compound & functional & remark & segregation energy referenced to the solute's lowest-energy site in bulk W (negative values favor segregation) [eV] \\
\hline
Si diffusion along the Σ7 (321)[-111] symmetric tilt grain boundary in bcc W & r²SCAN & this method missed its lab check & -1.31 \\